Task: estimate the r2SCAN+rVV10 result for Hg2CdZnTe4 (P-42m).
Answer: net moment 0.00 μB/atom

Task: estimate the r2SCAN meta-GGA result for Mg2ThS4 (Imma).
Answer: net moment 0.00 μB/atom

Task: estimate the r2SCAN meta-GGA result for BeAl2SiAs4 (I-42m).
Answer: net moment 0.00 μB/atom

Q: What does r2SCAN meta-GGA give for Fe3Al7N10 (R3m) (remark: the magnetic order is undecided)?
A: The net moment is 0.00 μB/atom.

Q: What does r2SCAN meta-GGA give for Ti4ON4 (I4/m)?
A: The net moment is 0.00 μB/atom.

Q: What does r2SCAN+rVV10 give for LiAlSiS4 (I-4)?
A: The net moment is 0.00 μB/atom.

Q: What does r2SCAN meta-GGA give for Si2OS3 (P-4n2)?
A: The net moment is 0.00 μB/atom.

Q: What does r2SCAN meta-GGA give for Hf2TiO6 (Pbcn)?
A: The net moment is 0.00 μB/atom.

Q: What does r2SCAN meta-GGA give for Sc3BiN (Pm-3m)?
A: The net moment is 0.00 μB/atom.

Q: What does r2SCAN meta-GGA give for LiIn3AlSnSb3 (Cm)?
A: The net moment is 0.00 μB/atom.

Q: What does r2SCAN+rVV10 give for Ba2ErCl7 (P2_1/c) (remark: 4f moments left out)?
A: The net moment is 0.00 μB/atom.

Q: What does r2SCAN+rVV10 give for Na4In3AlTe8 (P-42m)?
A: The net moment is 0.00 μB/atom.

Q: What does r2SCAN meta-GGA give for Ca2Ir2O7 (Fd-3m)?
A: The net moment is 0.08 μB/atom.

Q: What does HSE06 hybrid DFT give for MgCd2ZnSb4 (Pc)?
A: The net moment is 0.00 μB/atom.

Q: What does r2SCAN meta-GGA give for Mn2CoB (Pnma)?
A: The net moment is 0.31 μB/atom.

Task: estimate the r2SCAN meta-GGA result for Hf7Te2S (R-3m).
Answer: net moment 0.00 μB/atom

Task: estimate the r2SCAN meta-GGA result for La3Mg (Pm-3m).
Answer: net moment 0.00 μB/atom

Q: What does r2SCAN+rVV10 give for PbSn9O20 (P2/m)?
A: The net moment is 0.00 μB/atom.

Task: estimate the HSE06+D3 result for Ge2Sb2TeSe4 (P-3m1).
Answer: net moment 0.00 μB/atom

Q: What does HSEsol give for NaAg3Sc4S8 (R-3m)?
A: The net moment is 0.00 μB/atom.

Q: What does r2SCAN+rVV10 give for Pd6TeO8 (Fm-3m)?
A: The net moment is 0.00 μB/atom.

Q: What does HSE06 hybrid DFT give for LuWB4 (Pbam)?
A: The net moment is 0.00 μB/atom.

Q: What does HSE06 hybrid DFT give for HfSnO3 (R3m)?
A: The net moment is 0.00 μB/atom.

Q: What does r2SCAN+rVV10 give for ScZrN (P-6m2)?
A: The net moment is 0.00 μB/atom.

Task: estimate the r2SCAN+U result for BiNiO3 (Pnma).
Answer: net moment 0.00 μB/atom

Task: estimate the r2SCAN meta-GGA result for Rh4AgIn5 (R-3m).
Answer: net moment 0.00 μB/atom

Q: What does DFT (PBEsol) give for MgRh3Zn2 (P-3m1)?
A: The net moment is 0.00 μB/atom.

Q: What does r2SCAN+rVV10 give for Au2HgAsP (Cmc2_1)?
A: The net moment is 0.00 μB/atom.

Task: estimate the r2SCAN meta-GGA result for SiSeS (C2/m).
Answer: net moment 0.00 μB/atom

Task: estimate the HSE06 hybrid DFT result for Cu4SnP10 (R3m).
Answer: net moment 0.00 μB/atom

Q: What does r2SCAN meta-GGA give for Zn4NiS5 (C2)?
A: The net moment is 0.00 μB/atom.

Task: estimate the r2SCAN meta-GGA result for CoNi3Be4 (Im-3m).
Answer: net moment 0.00 μB/atom